DFT results

r2SCAN+D4 gives (SBr3)(SO3Br) [P-1] an energy of formation of -0.52 eV per atom.
DFT (r2SCAN) predicts that ScHfGe$_{2}$ [Amm2] has an energy of formation of -0.79 eV per atom.
DFT-LDA gives LiSb3O8 [C2/m] an energy of formation of -1.78 eV per atom.
DFT (r2SCAN) predicts that Ca2Ni3Ge2 [R-3m] has an energy of formation of -0.23 eV per atom.
In the lab, Cs2ZrBr6 (Fm-3m) shows a formation enthalpy of -1665 kJ/mol (298 K). r2SCAN+rVV10 gives vacancy-ordered double perovskite cesium hexabromozirconate an energy of formation of -1.93 eV per atom.
DFT (r2SCAN) gives LiCuSe [P4/nmm] an energy of formation of -0.76 eV per atom.
r2SCAN+rVV10 predicts that Hg$_{3}$Re$_{2}$O$_{8}$ [C2/m] (without spin polarization) has an energy of formation of -1.26 eV per atom.
DFT (r2SCAN) predicts that LiCo$_{3}$Rh$_{4}$ [Im-3m] has an energy of formation of -0.07 eV per atom.